DFT results

Task: estimate the rev-vdW-DF2//r2SCAN+rVV10 result for SiH2I2 adsorbed on bare (110) face of tungsten (slab cell with a surface area of 1.13 nm²) (remark: this method missed its lab check on desorption; a lower, reacted state exists).
Answer: molecular ΔE_ads (negative for binding) -3.33 eV

Q: What does r2SCAN+rVV10 give for MoCl5 adsorbed on a full inhibitor layer of 1,3-diisopropylimidazol-2-ylidene (bound by IiPr + H* → C9H17N2*; 0.7 per nm²) on amorphous SiO₂ surface with an OH density of 4.1 nm⁻² (slab cell with a surface area of 1.45 nm²) (remark: not checked against measurements; includes a rearrangement of the surface; one patch of a glass that a learned potential made; the slab has a lower form)?
A: The molecular ΔE_ads (negative for binding) is -2.30 eV.

Task: estimate the rev-vdW-DF2//r2SCAN+rVV10 result for tetraisopropoxohafnium adsorbed on a full inhibitor layer of acetylacetone (enol) (bound by Hacac + NH2* → C5H7O2* + NH3; 3.4 per nm²) on amorphous Si₃N₄ surface with 4.3 NH₂ nm⁻² and 4.3 NH nm⁻² (slab cell with a surface area of 1.16 nm²) (remark: not checked against measurements; crowded by its periodic images; one patch of a glass that a learned potential made; the slab has a lower form).
Answer: molecular ΔE_ads (negative for binding) -1.18 eV

Task: estimate the rev-vdW-DF2//r2SCAN+rVV10 result for tetrakis(tert-butoxo)hafnium adsorbed on a full inhibitor layer of bis(dimethylamino)dimethylsilane (bound by SiMe2(NMe2)2 → SiC6H17N2* + ½ H2; 1.9 per nm²), less one molecule per cell, on bare (0001) face of ruthenium (slab cell with a surface area of 1.57 nm²) (remark: not checked against measurements).
Answer: molecular ΔE_ads (negative for binding) -1.20 eV

Q: What does rev-vdW-DF2//r2SCAN+rVV10 give for tetrakis(dimethylamido)hafnium adsorbed on a full inhibitor layer of hexafluoroacetylacetone (enol) (bound by Hhfac + OH* → C5HO2F6* + H2O; 2.5 per nm²) on amorphous HfO₂ surface with an OH density of 6.7 nm⁻² (slab cell with a surface area of 1.19 nm²) (remark: not checked against measurements; one patch of a glass that a learned potential made)?
A: The molecular ΔE_ads (negative for binding) is -0.55 eV.

Q: What does ωB97M-V//r2SCAN+rVV10 give for Mo(CO)6 adsorbed on a full inhibitor layer of butylamine (bound by BuNH2 + OH* → C4H10N* + H2O; 3.6 per nm²) on amorphous Al2O3 with 7.2 OH per nm² (1.11 nm² cell) (remark: not checked against measurements; one patch of a glass that a learned potential made; the slab has a lower form)?
A: The molecular ΔE_ads (negative for binding) is -0.63 eV.